First-principles data

At the PBE0-D3(BJ)//ωB97X-D3(BJ) level, dissociative ionization of gas-phase IrHCl by electron impact to give IrH⁺ + Cl + 2e⁻ (remark: not checked against measurements) shows a thermochemical threshold energy at 0 K of 12.19 eV. According to PBE0-D3(BJ)//ωB97X-D3(BJ), the gas-phase dissociative ionization e⁻ + PI2 → PI + I⁺ + 2 e⁻ (remark: not checked against measurements) has a thermochemical threshold energy at 0 K of 12.48 eV. According to r2SCAN-D4//ωB97X-D3(BJ), the gas-phase dissociative electron attachment e⁻ + Li(OH) → Li⁻ + OH (remark: not checked against measurements) has a thermochemical threshold energy at 0 K of 3.72 eV. At the PBE0-D3(BJ)//ωB97X-D3(BJ) level, the gas-phase dissociative ionization e⁻ + InCl(NMe2)2 → InCl(NMe2) + NMe2⁺ + 2 e⁻ (remark: not checked against measurements; a ground state's spin is unsure; the ion is taken intact, though it has a lower isomer) shows a thermochemical threshold energy at 0 K of 10.68 eV. According to PBE0-D3(BJ)//ωB97X-D3(BJ), the gas-phase dissociative ionization e⁻ + WCl5(SMe) → WCl5 + SMe⁺ + 2 e⁻ (remark: not checked against measurements) has a thermochemical threshold energy at 0 K of 10.57 eV. At the ωB97M-V//ωB97X-D3(BJ) level, the gas-phase dissociative ionization e⁻ + ZrCpMe → ZrCp⁺ + CH3 + 2 e⁻ (remark: not checked against measurements) shows a thermochemical threshold energy at 0 K of 8.45 eV. According to B2GP-PLYP-D3(BJ)//ωB97X-D3(BJ), the gas-phase dissociative ionization e⁻ + Ti(vinyl)(OMe)3 → Ti(vinyl)(OMe)2 + OCH3⁺ (rearranged) + 2 e⁻ (remark: not checked against measurements) has a thermochemical threshold energy at 0 K of 11.60 eV. At the B2GP-PLYP-D3(BJ)//ωB97X-D3(BJ) level, dissociative electron attachment to gas-phase NiBr(NH2) producing NiBr⁻ and NH2 (remark: not checked against measurements; a ground state's spin is unsure; an electronic state is unsure) shows a thermochemical threshold energy at 0 K of 1.87 eV. According to CCSD(T)//ωB97X-D3(BJ), the gas-phase dissociative electron attachment e⁻ + MgEt(OH) → Mg(OH) + C2H5⁻ (remark: not checked against measurements) has a thermochemical threshold energy at 0 K of 2.67 eV. According to CCSD(T)//ωB97X-D3(BJ), the gas-phase dissociative ionization e⁻ + SiHMe → SiMe + H⁺ + 2 e⁻ (remark: not checked against measurements) has a thermochemical threshold energy at 0 K of 16.83 eV. At the B2GP-PLYP-D3(BJ)//ωB97X-D3(BJ) level, the gas-phase dissociative ionization e⁻ + MoOCl(NEtMe) → MoO(NEtMe) + Cl⁺ + 2 e⁻ (remark: not checked against measurements; a ground state's spin is unsure) shows a thermochemical threshold energy at 0 K of 17.38 eV. At the PBE0-D3(BJ)//ωB97X-D3(BJ) level, the gas-phase dissociative ionization e⁻ + GeMe2F2 → GeMeF2 + CH3⁺ + 2 e⁻ (remark: not checked against measurements) shows a thermochemical threshold energy at 0 K of 13.40 eV. According to r2SCAN-D4//ωB97X-D3(BJ), the reaction IrCl(PF3)2(g) + e⁻ → Ir(PF3)2⁺(g) + Cl⁻(g) + e⁻ (remark: not checked against measurements) has a thermochemical threshold energy at 0 K of 8.56 eV. According to r2SCAN-D4//ωB97X-D3(BJ), the gas-phase dissociative electron attachment e⁻ + ZrPhCl3 → ZrCl3⁻ + Ph (remark: not checked against measurements; a ground state's spin is unsure) has a thermochemical threshold energy at 0 K of 1.97 eV. At the PBE0-D3(BJ)//ωB97X-D3(BJ) level, the gas-phase ion-pair formation e⁻ + SiF2(OMe) → SiF2⁻ + OCH3⁺ (rearranged) + e⁻ (remark: not checked against measurements) shows a thermochemical threshold energy at 0 K of 9.74 eV. According to ωB97M-V//ωB97X-D3(BJ), the gas-phase ion-pair formation e⁻ + La(iPrCp)2 → La(iPrCp)⁺ (rearranged) + iPrCp⁻ + e⁻ (remark: not checked against measurements) has a thermochemical threshold energy at 0 K of 7.12 eV. According to PBE0-D3(BJ)//ωB97X-D3(BJ), the gas-phase dissociative electron attachment e⁻ + SiH3Ph → SiH3 + Ph⁻ (remark: not checked against measurements) has a thermochemical threshold energy at 0 K of 3.07 eV. At the B2GP-PLYP-D3(BJ)//ωB97X-D3(BJ) level, the gas-phase dissociative electron attachment e⁻ + GaBr3(PMe3) → GaBr3⁻ + PMe3 (remark: not checked against measurements) shows a thermochemical threshold energy at 0 K of -0.32 eV. At the ωB97M-V//ωB97X-D3(BJ) level, the gas-phase dissociative ionization e⁻ + SiH2(NCMe) → SiH2⁺ + MeCN + 2 e⁻ (NCMe: acetonitrile) (remark: not checked against measurements) shows a thermochemical threshold energy at 0 K of 9.89 eV. At the ωB97M-V//ωB97X-D3(BJ) level, gas-phase negative ion formation via e⁻ + TaHCl → TaCl⁻ + H (remark: not checked against measurements; includes a large, rough spin-orbit shift; a ground state's spin is unsure) shows a thermochemical threshold energy at 0 K of 1.64 eV. According to B2GP-PLYP-D3(BJ)//ωB97X-D3(BJ), the gas-phase dissociative electron attachment e⁻ + AlH3(NHMe2) → AlH2(NHMe2)⁻ + H (remark: not checked against measurements) has a thermochemical threshold energy at 0 K of 3.53 eV. At the B2GP-PLYP-D3(BJ)//ωB97X-D3(BJ) level, the gas-phase dissociative ionization e⁻ + HCOOMe → CH2OCHO⁺ + H + 2 e⁻ (parent molecule: methyl formate) (remark: this method's mean absolute error is over its lab check's limit) shows a thermochemical threshold energy at 0 K of 11.91 eV. At the B2GP-PLYP-D3(BJ)//ωB97X-D3(BJ) level, the gas-phase dissociative ionization e⁻ + Zr(CH2tBu)Cl3 → Zr(CH2tBu)Cl2⁺ (rearranged) + Cl + 2 e⁻ (remark: not checked against measurements) shows a thermochemical threshold energy at 0 K of 11.34 eV. According to r2SCAN-D4//ωB97X-D3(BJ), dissociative ionization of gas-phase ZnHCl by electron impact to give ZnH⁺ + Cl + 2e⁻ (remark: not checked against measurements) has a thermochemical threshold energy at 0 K of 12.71 eV. At the r2SCAN-D4//ωB97X-D3(BJ) level, the gas-phase dissociative electron attachment e⁻ + SiPhCl2 → SiCl2 + Ph⁻ (remark: not checked against measurements) shows a thermochemical threshold energy at 0 K of 1.69 eV. According to ωB97M-V//ωB97X-D3(BJ), the gas-phase ion-pair formation e⁻ + CoO → Co⁺ + O⁻ + e⁻ (remark: not checked against measurements; unsure, as CCSD(T) disagrees) has a thermochemical threshold energy at 0 K of 9.84 eV. At the PBE0-D3(BJ)//ωB97X-D3(BJ) level, the gas-phase dissociative ionization e⁻ + SiMe3Et → SiMe3 + C2H5⁺ + 2 e⁻ (remark: not checked against measurements) shows a thermochemical threshold energy at 0 K of 11.74 eV. At the B2GP-PLYP-D3(BJ)//ωB97X-D3(BJ) level, the gas-phase dissociative ionization e⁻ + HfH(NMe2) → HfH⁺ + NMe2 + 2 e⁻ (remark: not checked against measurements; the spin-orbit correction may lower a closed shell slightly too much) shows a thermochemical threshold energy at 0 K of 10.98 eV. According to r2SCAN-D4//ωB97X-D3(BJ), the gas-phase dissociative electron attachment e⁻ + dmp → (CH3)2NCH2CHCH2 + H⁻ (parent molecule: 3-dimethylaminopropyl radical) (remark: not checked against measurements) has a thermochemical threshold energy at 0 K of 0.92 eV. At the ωB97M-V//ωB97X-D3(BJ) level, the gas-phase ion-pair formation e⁻ + FeCpCl(CO)2 → FeCl(CO)2⁺ + Cp⁻ + e⁻ (remark: not checked against measurements) shows a thermochemical threshold energy at 0 K of 8.54 eV. At the PBE0-D3(BJ)//ωB97X-D3(BJ) level, the gas-phase dissociative ionization e⁻ + InH3(py) → InH2(py) + H⁺ + 2 e⁻ (py: pyridine) (remark: not checked against measurements) shows a thermochemical threshold energy at 0 K of 16.65 eV. According to PBE0-D3(BJ)//ωB97X-D3(BJ), the gas-phase dissociative electron attachment e⁻ + SiCpCl3 → SiCl3⁻ + Cp (remark: not checked against measurements) has a thermochemical threshold energy at 0 K of 0.27 eV.